Calculated properties

compound & system & functional & remark & result \\
\hline
single H atom adsorbed on Si-terminated C54 TiSi₂(111) at a precoverage of 15.4 Si nm⁻² & slab area 1.82 × 10⁻¹⁴ cm² per cell & rev-vdW-DF2 & the surface itself rearranges; the layer rearranges into a lower form than its reference; the layer is metastable & Bader charge on the adsorbate (net) -0.62 e; adsorption-induced work function shift Δφ -0.03 eV; top harmonic vibrational frequency of the adsorbed species 2035 cm-1 \\
Ni(PF3)2 adsorbed on Si-terminated NiSi2(111) & - & rev-vdW-DF2 & - & Bader charge on the adsorbate (net) -0.18 e; ΔWF on adsorption, 1.15 nm² per adsorbate 0.35 eV; top harmonic vibrational frequency of the adsorbed species 844 cm-1 \\
CHCHCHCHCH on Ni-terminated δ-Ni₂Si(100), axes b < a < c & - & rev-vdW-DF2 & - & Bader charge on the adsorbate (net) -0.64 e; ΔWF on adsorption, 1.05 nm² per adsorbate -0.46 eV; top harmonic vibrational frequency of the adsorbed species 3029 cm-1 \\
H₂O(ads) on bare monoclinic-phase ZrO₂(-111) & not dissociated, surface concentration 0.75E14 cm-2 & r²SCAN+rVV10 & at best metastable, as a reacted form is lower in r2SCAN+rVV10 & Bader charge on the adsorbate (net, positive for electron loss) 0.00 e; vacuum energy level shift on adsorption -0.18 eV \\
HF on unpassivated amorphous InGaZnO₄ & not dissociated, surface concentration 0.86E14 cm-2 & r²SCAN+rVV10 & one small patch, and a learned potential made the glass; at best metastable, as a reacted form is lower in r2SCAN+rVV10 & Bader charge on the adsorbate (net, positive for electron loss) -0.10 e; vacuum energy level shift on adsorption 0.15 eV \\
NF₃ adsorbate on non-crystalline HfO₂ with an areal density of 6.7 OH groups per nm² & not dissociated, surface concentration 0.84E14 cm-2 & r²SCAN+rVV10 & one small patch, and a learned potential made the glass & Bader charge on the adsorbate (net, positive for electron loss) -0.03 e; vacuum energy level shift on adsorption -0.06 eV \\
RuO(CH₂CHCHCH₂)/Ru(10-15) & - & rev-vdW-DF2 & a bond is so stretched that an adsorbate may be little more than its pieces & Bader charge on the adsorbate (net) -0.79 e; ΔWF on adsorption, 1.35 nm² per adsorbate -0.34 eV; top harmonic vibrational frequency of the adsorbed species 3070 cm-1 \\
ZrCl₄ on a single free h-BN sheet & not dissociated, surface concentration 0.74E14 cm-2 & r²SCAN+rVV10 & - & Bader charge on the adsorbate (net, positive for electron loss) 0.00 e; vacuum energy level shift on adsorption 0.06 eV \\
B2(ads) on Al₃Ta(110) with Al termination & - & rev-vdW-DF2 & - & Bader charge on the adsorbate (net) -3.31 e; ΔWF on adsorption, 1.4 nm² per adsorbate 0.04 eV; top harmonic vibrational frequency of the adsorbed species 899 cm-1 \\
H2O adsorbed on bare diamond(100), with symmetric dimers (2×1) & coverage 0.99 per nm², intact & r²SCAN+rVV10 & a lower magnetic state wasn't used; at best metastable, as a reacted form is lower in r2SCAN+rVV10 & Bader charge on the adsorbate (net, positive for electron loss) 0.00 e; vacuum energy level shift on adsorption -0.59 eV \\
CH₂CHC(O)CHCHCHC/Rh(111) & - & rev-vdW-DF2 & - & Bader charge on the adsorbate (net) -0.81 e; ΔWF on adsorption, 1.01 nm² per adsorbate -0.86 eV; top harmonic vibrational frequency of the adsorbed species 3046 cm-1 \\
atomic Cl adsorbed on Si-terminated CoSi2(111) precovered with 16.1 Si per nm² & slab area 1.12 × 10⁻¹⁴ cm² per cell & rev-vdW-DF2 & - & Bader charge on the adsorbate (net) -0.73 e; adsorption-induced work function shift Δφ 0.08 eV; top harmonic vibrational frequency of the adsorbed species 331 cm-1 \\
SOCl₂ adsorbate on a clean NiSi(010) substrate, space group Pnma (No. 62, standard setting), b shortest & not dissociated, surface concentration 0.89E14 cm-2 & r²SCAN+rVV10 & the thin slab distorts; the surface is metastable, as it has a lower form; at best metastable, as a reacted form is lower in r2SCAN+rVV10 & Bader charge on the adsorbate (net, positive for electron loss) -1.39 e; ΔWF on adsorption 0.14 eV \\
CH₂ on Al-terminated theta-phase CuAl₂(001) with a preadsorbed CH₃ density of 4.1 × 10¹⁴ cm⁻² & slab area 1.46 × 10⁻¹⁴ cm² per cell & rev-vdW-DF2 & the surface itself rearranges & Bader charge on the adsorbate (net) -1.40 e; adsorption-induced work function shift Δφ 0.01 eV; top harmonic vibrational frequency of the adsorbed species 2984 cm-1 \\
Ta(cyclo[CCHCHCHCH])Cp adsorbed on Si-terminated TaSi2(10-12) & - & rev-vdW-DF2 & - & Bader charge on the adsorbate (net) -0.28 e; ΔWF on adsorption, 2.04 nm² per adsorbate -0.71 eV; top harmonic vibrational frequency of the adsorbed species 3155 cm-1 \\
Mo(NH)Br₂ on Mo/N-terminated β-Mo₂N(001) & - & rev-vdW-DF2 & some starts fell apart, so it may be short-lived & Bader charge on the adsorbate (net) -0.86 e; ΔWF on adsorption, 1.08 nm² per adsorbate 0.02 eV; top harmonic vibrational frequency of the adsorbed species 3346 cm-1 \\
SiCl₂ adsorbed on the clean anatase TiO₂(101) surface & not dissociated, surface concentration 0.86E14 cm-2 & r²SCAN+rVV10 & the gap nearly closes, so it's sensitive to the cell and method & Bader charge on the adsorbate (net, positive for electron loss) 1.65 e; vacuum energy level shift on adsorption -0.43 eV \\
Si(CH3)2(OCH(CH2N(CH3)2)(CH3)) adsorbed on Cu(111) & - & rev-vdW-DF2 & - & Bader charge on the adsorbate (net) 0.05 e; ΔWF on adsorption, 1.41 nm² per adsorbate -1.16 eV; top harmonic vibrational frequency of the adsorbed species 3054 cm-1 \\
SiI2N(C(CH3)(NCH3))(CH3) adsorbed on Ru/Si-terminated CsCl-type RuSi(110) & - & rev-vdW-DF2 & - & Bader charge on the adsorbate (net) -0.27 e; ΔWF on adsorption, 0.97 nm² per adsorbate -1.15 eV; top harmonic vibrational frequency of the adsorbed species 3086 cm-1 \\
MoHF₅/Mo(110) & - & rev-vdW-DF2 & some starts fell apart, so it may be short-lived & Bader charge on the adsorbate (net) -1.90 e; ΔWF on adsorption, 1.12 nm² per adsorbate 1.01 eV; top harmonic vibrational frequency of the adsorbed species 1513 cm-1 \\
Ti(NH3)CpCl3 adsorbed on N/Ti-terminated TiN(100) & - & rev-vdW-DF2 & - & Bader charge on the adsorbate (net) -0.76 e; ΔWF on adsorption, 1.34 nm² per adsorbate 0.10 eV; top harmonic vibrational frequency of the adsorbed species 3431 cm-1 \\
SeEt2 adsorbed on hydroxylated α-Al2O3(0001), with 15.3 bridging OH per nm² & not dissociated, surface concentration 0.73E14 cm-2 & r²SCAN+rVV10 & - & Bader charge on the adsorbate (net, positive for electron loss) 0.03 e; vacuum energy level shift on adsorption 0.03 eV \\
HexSH adsorbed on bare W(110) & not dissociated, surface concentration 0.88E14 cm-2 & r²SCAN+rVV10 & at best metastable, as a reacted form is lower in r2SCAN+rVV10 & Bader charge on the adsorbate (net, positive for electron loss) -0.26 e; ΔWF on adsorption -1.18 eV \\
dicobalt hexacarbonyl tert-butylacetylene adsorbed on a free monolayer of MoS2, with one top S in 16 missing & not dissociated, surface concentration 0.72E14 cm-2 & r²SCAN+rVV10 & - & Bader charge on the adsorbate (net, positive for electron loss) -0.04 e; vacuum energy level shift on adsorption 0.12 eV \\
Ta(N(CH3)2)5(NH) adsorbed on N-terminated ε-TaN(10-11) & - & rev-vdW-DF2 & - & Bader charge on the adsorbate (net) -1.16 e; ΔWF on adsorption, 1.96 nm² per adsorbate -0.72 eV; top harmonic vibrational frequency of the adsorbed species 3267 cm-1 \\
CHCN/Ni(111) & - & rev-vdW-DF2 & - & Bader charge on the adsorbate (net) -0.83 e; ΔWF on adsorption, 0.85 nm² per adsorbate -0.21 eV; top harmonic vibrational frequency of the adsorbed species 2997 cm-1 \\
SiH4 adsorbed on bare IrO2(110) & coverage 0.83 per nm², intact & r²SCAN+rVV10 & the thin slab distorts; at best metastable, as a reacted form is lower in r2SCAN+rVV10 & Bader charge on the adsorbate (net, positive for electron loss) 0.36 e; ΔWF on adsorption -0.30 eV \\
BBB(ads) on NbSi₂(10-12) with Si termination & - & rev-vdW-DF2 & the surface itself rearranges & Bader charge on the adsorbate (net) -2.33 e; ΔWF on adsorption, 1.53 nm² per adsorbate -0.10 eV; top harmonic vibrational frequency of the adsorbed species 856 cm-1 \\
CH₃CH(CH)CH₃ on the γ-TiAl(110) surface terminated by Al & - & rev-vdW-DF2 & - & Bader charge on the adsorbate (net) -1.46 e; ΔWF on adsorption, 1.37 nm² per adsorbate -0.45 eV; top harmonic vibrational frequency of the adsorbed species 2996 cm-1 \\
Mo(CO)₄(ads) on Mo₅Si₃(110) with Si termination & - & rev-vdW-DF2 & - & Bader charge on the adsorbate (net) -1.24 e; ΔWF on adsorption, 1.01 nm² per adsorbate 0.62 eV; top harmonic vibrational frequency of the adsorbed species 2004 cm-1 \\
HF adsorbed on the Ir(211) surface precovered with 12.8 × 10^14 F atoms/cm² & slab area 1.09 × 10⁻¹⁴ cm² per cell & rev-vdW-DF2 & the layer rearranges into a higher form than its reference, and a lower one may exist; an adsorbed state may be short-lived & Bader charge on the adsorbate (net) 0.08 e; adsorption-induced work function shift Δφ -0.10 eV; top harmonic vibrational frequency of the adsorbed species 1895 cm-1 \\
CH₂C(CH)OH/Pt(111) & - & rev-vdW-DF2 & - & Bader charge on the adsorbate (net) 0.02 e; ΔWF on adsorption, 1.29 nm² per adsorbate -0.47 eV; top harmonic vibrational frequency of the adsorbed species 3547 cm-1 \\